Calculated properties

Q: What does DD-PBE0 give for a-InGaZnO4 with interstitial O (at a site where it rests at charge 0 as a peroxide ion, with O bonded to Ga at 1.98 Å, Zn at 2.23 Å, In at 2.25 Å, and O bonded to Ga at 1.97 Å, Zn at 2.43 Å) (remark: a learned potential made the glass; not checked against measurements, and a related check on crystals missed; one site in one model)?
A: The (0/2-) level's depth below the conduction band minimum is 1.76 eV and the (0/2-) level relative to the valence band maximum is 1.68 eV.